{"compound": "α-aluminum oxide", "space_group": "R-3c, rhombohedral", "system": "magnesium-for-aluminum substitution neighboring a germanium-for-aluminum substitution, charge -1, spin 1/2, about C3 symmetry, nucleus: Al with 6 O at 1.83 to 1.99 Å, 2.83 Å from the atom with the most spin, mean of 3 alike", "method": "PBEsol on HSE06 geometries", "remark": "this charge is never the stable one; the isotropic part lacks core polarization", "²⁷Al Fermi contact coupling A_iso [MHz]": -3.43, "²⁷Al dipolar hyperfine coupling b (A∥ = a_iso + 2b) [MHz]": 0.45}